- an O vacancy with added 2 H near the interface of amorphous La2O3 on amorphous SiO2, 6.0 Å into the amorphous SiO2 from interface 1: r²SCAN (remark: one site in one model; not checked against measurements) binding energy (positive if bound) relative to 2 free H atoms (charge +1 before and after) 4.93 eV, binding energy (positive if bound) relative to 2 free H atoms (charge 0 before and after) 5.93 eV, binding energy (positive if bound) relative to 2 free H atoms (Fermi level at mid-gap of amorphous La2O3) 5.93 eV, binding energy (positive if bound) relative to 2 free H atoms (Fermi level at the CBM of amorphous La2O3) 5.93 eV
- α-Al₂O₃ (0001) (hydroxylated, bridging OH: 15.3 nm⁻²), Mo atom (in a molecule with no bond to the surface; bonded to 4 N) of intact adsorbed Mo(NtBu)2(NMe2)2, coverage 0.73 per nm²: r2SCAN on r2SCAN+rVV10 geometries Bader charge of Mo (ground state) 2.22 e, Bader charge of Mo (with the core hole, counting its charge) 1.87 e, adsorbate's gain of Bader electrons with the core hole (which overstates the charge transfer) 0.06